Calculated properties

Mn2NbS6 [C2/m, monoclinic] by r²SCAN+rVV10 => mean atomic volume 19 Å³ per atom
Sc5O2 [C2/c, monoclinic] by r²SCAN+rVV10 => bulk modulus B 104 GPa
Sr2FeCrAsO3 [P4/nmm, tetragonal] by DFT (r2SCAN) => E_f -2.2 eV per atom
Pb3FeSn12Te16 [R3m, rhombohedral] by r²SCAN+rVV10 => bulk modulus B 37 GPa